Calculated properties

Formula & Space group & Method & Remark & B/G ratio & Longitudinal speed of sound [km/s] & Sound velocity v$_T$ (shear mode) [km/s] & Debye velocity [km/s] & T$_D$ [K] & Minimum phonon thermal conductivity [W/(m·K)] \\
\hline
trigonal Ni$_2$Ga$_2$Si & P-3m1 & r2SCAN & metallic, and in good metals electrons carry most of the heat & 1.94 & 6.08 & 3.36 & 3.74 & 474 & 1.3 \\
tetragonal CaMnZnP & P4/nmm & r2SCAN & metallic, and in good metals electrons carry most of the heat & 2.16 & 4.50 & 2.41 & 2.69 & 295 & 0.70 \\
orthorhombic BaGdFe$_2$O$_5$ & Pmma & r2SCAN+U & - & 2.26 & 5.71 & 3.01 & 3.37 & 424 & 1.2 \\
tetragonal Y$_2$Ni$_4$AlSi$_3$ & P-4m2 & r2SCAN & metallic, and in good metals electrons carry most of the heat & 2.03 & 6.40 & 3.49 & 3.89 & 470 & 1.2 \\